Calculated properties

[r²SCAN+rVV10] Si3N4(0001) (beta phase) with surface concentrations of 6.0 × 10¹⁴ F/cm² and 6.0 × 10¹⁴ NH/cm², reaction Si* + F* + SiBr4(g) → SiBr* + SiFBr3(g) at a top Si atom (originally bonded to 3 N and 1 F), 1.50 nm² surface cell (remark: not checked against measurements): reaction energy ΔE for taking up the ligand = 0.19 eV
[ωB97M-V//r²SCAN+rVV10] ScF3 (100) facet at its site of sixfold coordination, reaction Sc* + F* + HNMe2(g) → Sc(NMe2)* + HF(g) at a top Sc atom (originally bonded to 6 F), 1.62 nm² surface cell (remark: not checked against measurements): reaction energy ΔE for taking up the ligand = 1.04 eV
[r²SCAN+rVV10] CuCl(110), reaction Cu* + PEt3(g) → Cu(PEt3)* at a top Cu atom (originally bonded to 3 Cl), 1.60 nm² cell (remark: not checked against measurements; the whole slab distorted, so it may not be the real surface): reaction energy ΔE for taking up the ligand = -1.82 eV
[RPBE//r²SCAN+rVV10] GaN(0001) with three F for every four top Ga atoms, reaction GaBr* + F* + SiBr4(g) → GaBr2* + SiFBr3(g) at a top Ga atom (originally bonded to 3 N and 3 F), 1.40 nm² surface cell (remark: not checked against measurements; a state may be metastable; the polar slab has an unscreened field): reaction energy ΔE for taking up the ligand = -0.80 eV
[RPBE//r²SCAN+rVV10] β-ZrF4(100) + 1 ZrF4 unit, reaction Zr(NH2)* + F* + NH3(g) → Zr(NH2)2* + HF(g) at the added Zr atom (originally bonded to 6 F), 1.54 nm² surface cell (remark: not checked against measurements; a state may be metastable): reaction energy ΔE for taking up the ligand = 0.93 eV
[r²SCAN+rVV10] (111) surface of CdF2, reaction Cd* + F* + Ga(NMe2)3(g) → Cd(NMe2)* + GaF(NMe2)2(g) at a top Cd atom (originally bonded to 7 F), 1.50 nm² surface cell (remark: not checked against measurements; a state may be metastable): reaction energy ΔE for taking up the ligand = 0.25 eV
[HSE06-D3(BJ)//r²SCAN+rVV10] bare r-GeO2(110) (r = rutile), reaction Ge(acac)3* + Hacac(g) → Ge(acac)4* + H* (on O) at a top Ge atom (originally bonded to 5 O), 1.43 nm² surface cell (remark: not checked against measurements; crowded by its periodic images; sensitive to the slab's thickness): reaction energy ΔE for taking up the ligand = -0.26 eV
[ωB97M-V//r²SCAN+rVV10] bare monoclinic ZrO2(-111), reaction Zr(CF3COO)2* + CF3COOH(g) → Zr(CF3COO)3* + H* (on O) at a top Zr atom (originally bonded to 6 O), 1.33 nm² cell (remark: not checked against measurements; a state may be metastable): reaction energy ΔE for taking up the ligand = -2.10 eV
[r²SCAN+rVV10] YF3(010) slab with one more YF3 unit, reaction YCl* + F* + HCl(g) → YCl2* + HF(g) at the added Y atom (originally bonded to 6 F), 1.66 nm² surface cell (remark: not checked against measurements): reaction energy ΔE for taking up the ligand = 0.33 eV
[r²SCAN+rVV10] alpha-AlF3 (01-12), 6-fold coordinated site, reaction Al* + PEt3(g) → Al(PEt3)* at a top Al atom (originally bonded to 6 F), 1.92 nm² surface cell (remark: not checked against measurements; a state may be metastable): reaction energy ΔE for taking up the ligand = -2.01 eV
[HSE06-D3(BJ)//r²SCAN+rVV10] CaF2(111), reaction Ca* + F* + SiI4(g) → CaI* + SiFI3(g) at a top Ca atom (originally bonded to 7 F), 1.52 nm² cell (remark: not checked against measurements): reaction energy ΔE for taking up the ligand = -0.84 eV
[r²SCAN+rVV10] fluorinated α-Al2O3(0001), with 10.2 F per nm², reaction Al(HCOO)* + F* + HCOOH(g) → Al(HCOO)2* + HF(g) at a top Al atom (originally bonded to 3 F and 3 O), in a rebuilt form of the surface, 1.37 nm² cell (remark: not checked against measurements; the surface has many rebuilt forms, and lower ones may exist): reaction energy ΔE for taking up the ligand = -0.28 eV